Q: What does r2SCAN+U give for NiTi2P3O12 (space group No. 167)?
A: The average QTAIM atomic volume of Ni is 10.4 Å3, the average QTAIM atomic volume of Ti is 7.3 Å3, the average QTAIM atomic volume of P is 2.8 Å3 and the average QTAIM atomic volume of O is 15.1 Å3.

Task: estimate the DFT-r2SCAN result for Sr2Sb2O2S3 (space group No. 12).
Answer: density of states effective mass for electrons 0.72 m₀, conduction band effective density of states N_c at 300 K 1.5e+19 cm⁻³, ΔE to next CB 0.70 eV, effective mass of holes 0.55 m₀, hole DOS mass m_dh 0.83 m₀ and valence band effective density of states N_v at 300 K 1.9e+19 cm⁻³